DFT results

compound	system	theory	remark	common logarithm of the transition-state theory (TST) rate per bond per second in 1 molar etchant at 80 °C
Ge–H bond scission by OH⁻(aq) in the GeH(GeH3)2-H cluster model of germanium	2 additional explicit water molecules, 1 M etchant, associative mechanism	ωB97M-V/C-PCM//B3LYP-D4	this method missed its lab check; the change with temperature is unreliable; rough, as its top isn't a saddle; ωB97M-V's barriers for Ge and SiGe are far above those from measured etch rates	-4.9
HF attack on a Si(OSiH3)F2-OSiH3 cluster representing SiO2 with Si–O bond rupture in aqueous medium	2 additional explicit water molecules, 1 M etchant, associative mechanism	LC-ωPBE-D3(BJ)/SMD//B3LYP-D4	this method missed its lab check; the change with temperature is unreliable; rough, as its top isn't a saddle	4.2